Computed values

When wurtzite GaN with Sc on 33.3% of the cation sites ((0001) film at +1% biaxial strain, one quasi-random Ga32Sc16N48 cell) is calculated with GGA-PBEsol (remark: not checked against measurements), the squared thickness-mode coupling factor k_t² is 14.3 %.

When Zn/Si co-substituted wurtzite GaN with cation-site fractions of 16.7% Zn and 16.7% Si (fully relaxed Ga₃₂Zn₈Si₈N₄₈ supercell, one special quasi-random structure) is calculated with r2SCAN+rVV10 (remark: not checked against measurements), the squared thickness-mode coupling factor k_t² is 1.4 %.

We ran r2SCAN+rVV10 on Be/Zr co-substituted wurtzite GaN with cation-site fractions of 8.33% Be and 8.33% Zr (fully relaxed Ga₄₀Be₄Zr₄N₄₈ supercell, one special quasi-random structure) (remark: not checked against measurements) and found that its squared thickness-mode coupling factor k_t² is 2.8 %.

We ran DFT-LDA on w-ZnO:Be with Be at 25% of cation sites (film orientation (0001), -2% biaxial strain, Zn₃₆Be₁₂O₄₈ simulation cell, one quasi-random structure) (remark: not checked against measurements; linear only in small strains) and found that its squared thickness-mode coupling factor k_t² is 2.7 %.

When Zn/Zr co-substituted wurtzite AlN with cation-site fractions of 8.33% Zn and 8.33% Zr (film orientation (0001), -1% biaxial strain, Al₄₀Zn₄Zr₄N₄₈ simulation cell, one quasi-random structure) is calculated with DFT-LDA (remark: the same calculation in r2SCAN+rVV10 missed its lab check), the squared thickness-mode coupling factor k_t² is 7.8 %.

We ran DFT-LDA on Zn/Sn co-substituted wurtzite AlN with cation-site fractions of 8.33% Zn and 8.33% Sn (fully relaxed Al₄₀Zn₄Sn₄N₄₈ supercell, one special quasi-random structure) (remark: the same calculation in r2SCAN+rVV10 missed its lab check) and found that its squared thickness-mode coupling factor k_t² is 8.0 %.

We ran DFT-LDA on wurtzite Al0.67Sc0.33N with Y on 16.7% of the cation sites ((0001) film at -2% biaxial strain, one quasi-random Al24Sc16Y8N48 cell) (remark: the same calculation in r2SCAN+rVV10 missed its lab check) and found that its squared thickness-mode coupling factor k_t² is 22.9 %.

When w-GaN:Gd with Gd at 33.3% of cation sites (film orientation (0001), +3% biaxial strain, Ga₃₂Gd₁₆N₄₈ simulation cell, one quasi-random structure) is calculated with DFT-LDA (remark: not checked against measurements), the squared thickness-mode coupling factor k_t² is 13.0 %.

When w-ZnO:Be with Be at 8.33% of cation sites (film orientation (0001), -1% biaxial strain, Zn₄₄Be₄O₄₈ simulation cell, one quasi-random structure) is calculated with r2SCAN meta-GGA (remark: not checked against measurements), the squared thickness-mode coupling factor k_t² is 5.4 %.

We ran r2SCAN+rVV10 on Ca/Ti co-substituted wurtzite AlN with cation-site fractions of 8.33% Ca and 8.33% Ti (film orientation (0001), +2% biaxial strain, Al₄₀Ca₄Ti₄N₄₈ simulation cell, one quasi-random structure) (remark: this method missed its lab check) and found that its squared thickness-mode coupling factor k_t² is 15.4 %.

We ran GGA-PBEsol on Ca/Ta co-substituted wurtzite GaN with cation-site fractions of 16.7% Ca and 8.33% Ta (fully relaxed Ga₃₆Ca₈Ta₄N₄₈ supercell, one special quasi-random structure) (remark: not checked against measurements) and found that its squared thickness-mode coupling factor k_t² is 3.8 %.

When w-GaN:Sc with Sc at 8.33% of cation sites (film orientation (0001), +1% biaxial strain, Ga₄₄Sc₄N₄₈ simulation cell, one quasi-random structure) is calculated with GGA-PBEsol (remark: not checked against measurements), the squared thickness-mode coupling factor k_t² is 3.6 %.

We ran r2SCAN meta-GGA on wurtzite ZnO with Cd on 25% of the cation sites ((0001) film at +1% biaxial strain, one quasi-random Zn36Cd12O48 cell) (remark: not checked against measurements) and found that its squared thickness-mode coupling factor k_t² is 13.0 %.

We ran r2SCAN+rVV10 on wurtzite Al0.75Sc0.25N with Si on 6.25% of the cation sites and compensating vacancies on 2.08% of the cation sites ((0001) film at -1% biaxial strain, one quasi-random Al32Sc12Si3N48 cell) (remark: this method missed its lab check) and found that its squared thickness-mode coupling factor k_t² is 12.1 %.

We ran r2SCAN meta-GGA on wz-GaN with Ti and compensating vacancies on 18.8% and 6.25% of the cation lattice sites, respectively (fully relaxed Ga₃₆Ti₉N₄₈ supercell, one special quasi-random structure) (remark: not checked against measurements) and found that its squared thickness-mode coupling factor k_t² is 2.9 %.

We ran DFT-LDA on Ca/Si co-substituted wurtzite GaN with cation-site fractions of 8.33% Ca and 8.33% Si (film orientation (0001), +2% biaxial strain, Ga₄₀Ca₄Si₄N₄₈ simulation cell, one quasi-random structure) (remark: not checked against measurements) and found that its squared thickness-mode coupling factor k_t² is 4.2 %.

We ran r2SCAN+rVV10 on Zn/Ti co-substituted wurtzite GaN with cation-site fractions of 12.5% Zn and 12.5% Ti (fully relaxed Ga₃₆Zn₆Ti₆N₄₈ supercell, one special quasi-random structure) (remark: not checked against measurements) and found that its squared thickness-mode coupling factor k_t² is 2.5 %.

When Mg/Mo co-substituted wurtzite GaN with cation-site fractions of 12.5% Mg and 4.17% Mo (fully relaxed Ga₄₀Mg₆Mo₂N₄₈ supercell, one special quasi-random structure) is calculated with GGA-PBEsol (remark: not checked against measurements), the squared thickness-mode coupling factor k_t² is 2.5 %.

We ran r2SCAN+rVV10 on Ga/Y co-substituted wurtzite AlN with cation-site fractions of 16.7% Ga and 16.7% Y (fully relaxed Al₃₂Ga₈Y₈N₄₈ supercell, one special quasi-random structure) (remark: this method missed its lab check) and found that its squared thickness-mode coupling factor k_t² is 8.5 %.

We ran r2SCAN meta-GGA on Zn/Sn co-substituted wurtzite GaN with cation-site fractions of 8.33% Zn and 8.33% Sn (fully relaxed Ga₄₀Zn₄Sn₄N₄₈ supercell, one special quasi-random structure) (remark: not checked against measurements) and found that its squared thickness-mode coupling factor k_t² is 1.9 %.

When Mg/Hf co-substituted wurtzite Al₀.₇₅Sc₀.₂₅N with cation-site fractions of 4.17% Mg and 4.17% Hf (fully relaxed Al₃₂Sc₁₂Hf₂Mg₂N₄₈ supercell, one special quasi-random structure) is calculated with DFT-LDA (remark: the same calculation in r2SCAN+rVV10 missed its lab check), the squared thickness-mode coupling factor k_t² is 23.0 %.

When Mg/Ta co-substituted wurtzite GaN with cation-site fractions of 16.7% Mg and 8.33% Ta (fully relaxed Ga₃₆Mg₈Ta₄N₄₈ supercell, one special quasi-random structure) is calculated with HSE06 hybrid DFT (remark: not checked against measurements), the squared thickness-mode coupling factor k_t² is 3.3 %.

When Ca/Ta co-substituted wurtzite AlN with cation-site fractions of 25% Ca and 12.5% Ta (fully relaxed Al₃₀Ca₁₂Ta₆N₄₈ supercell, one special quasi-random structure) is calculated with GGA-PBEsol (remark: the same calculation in r2SCAN+rVV10 missed its lab check), the squared thickness-mode coupling factor k_t² is 23.4 %.

When w-GaN:B with B at 16.7% of cation sites (film orientation (0001), -1% biaxial strain, Ga₄₀B₈N₄₈ simulation cell, one quasi-random structure) is calculated with r2SCAN meta-GGA (remark: not checked against measurements; functionals disagree widely), the squared thickness-mode coupling factor k_t² is 0.0 %.